Calculated properties

Q: What does r²SCAN give for cubic TaPd7 intermetallic (Fm-3m)?
A: The formation energy from the elements is -0.26 eV/atom.

Q: What does PET-MAD-S 1.6 (machine-learned potential) give for BaCaSeTe (R3m)?
A: The modulus of rigidity (Hill average) is 22.51 GPa, the E_VRH is 56.81 GPa, the elastic stiffness coefficient c11 is 65.60 GPa, the elastic stiffness coefficient c12 is 23.30 GPa, the elastic stiffness coefficient c13 is 29.36 GPa and the elastic stiffness coefficient c33 is 63.03 GPa.

Task: estimate the PET-OMat-S (machine-learned potential) result for Hf5In2N3 (R-3m).
Answer: formation energy from the elements -1.20 eV/atom

Q: What does HSE06+D3 give for monoclinic C4H8N2S2 (C2/c) (under an applied pressure of 2 GPa)?
A: The cell length a is 11.78 angstrom, the b is 4.613 angstrom, the length of lattice vector c is 10.25 angstrom, the theoretical density is 1.798 g cm⁻³, the avg. NN distance r_NN is 1.218 angstrom and the smallest first-neighbour distance of sulfur is 1.795 angstrom.

Q: What does HSE give for tetragonal CCrFe2Sn (P4/mmm) (-1% isotropic strain within the (001) plane)?
A: The net magnetization is 1.37 μ_B/atom.

Q: What does r²SCAN give for cubic VMo3 intermetallic (Fm-3m) (under an applied pressure of 5 GPa)?
A: The volume is 14.7 Å^3/atom.

Q: What does r²SCAN give for tetragonal Ag5Cl4H (I4/mmm) (remark: without LO-TO splitting)?
A: The top zone-centre optical mode is 1641 cm⁻¹.

Q: What does r²SCAN give for tetragonal FeGaAl intermetallic (P4_2/mmc) (remark: not the ground state)?
A: The polycrystalline transverse sound velocity is 3.574 km/s and the elastic Debye temperature θ_D is 475.3 K.

Task: estimate the SevenNet-l3i5+D3(BJ) (machine-learned potential) result for monoclinic C14H18Cu2Cl4N2 (C2/m) (remark: doubtful: it relaxed to a cell whose proportions differ from the given one's by over 8%).
Answer: formation energy from the elements -0.19 eV/atom

Task: estimate the HSE06+D3(BJ) result for cubic palladium diselenide (PdSe2) (Fd-3m).
Answer: calculated minimum direct band gap 0.939 eV and energy difference ΔE with respect to the Pnnm phase 36.36 meV atom⁻¹

Q: What does SevenNet-0 (machine-learned potential) give for monoclinic TiPdAu6 intermetallic (C2/m)?
A: The lowest q = 0 optical phonon frequency ν_opt (minus sign if imaginary) is 39.37 cm⁻¹.

Q: What does LDA+U give for monoclinic scandium vanadium oxide (Sc2V2O7) (C2/m) (NSP calculation) (remark: doubtful: it includes the strain energy of another functional's geometry)?
A: The energy relative to the ferromagnetically initialized configuration is 446.9 meV per V atom.

Task: estimate the r²SCAN result for HfNF (R-3m).
Answer: compression modulus 200 GPa

Q: What does WC give for tetragonal CrNi5 intermetallic (P4/mmm)?
A: The density of states N(E) averaged over approximately E_F ± 0.2 eV is 1.531 states/eV per atom, the spin polarisation near the Fermi level is -48.01 % and the largest single-site spin moment (m_max) is 0.627 μB.

Task: estimate the HSE06+D3 result for orthorhombic tribromofluoromethane (CBr3F) (Pnma) (under an applied pressure of 6 GPa).
Answer: calculated minimum direct band gap 4.705 eV

Task: estimate the GGA-PBEsol result for Pd2AuAl (P4/mmm).
Answer: density of states N(E) averaged over approximately E_F ± 0.2 eV 0.318 states/eV per atom, Fermi-surface average of v_F 8.129 10⁵ m/s, modulus of rigidity (Hill average) 52.96 GPa, E_VRH 144.6 GPa, elastic stiffness coefficient c11 236.8 GPa and elastic stiffness coefficient c12 137.2 GPa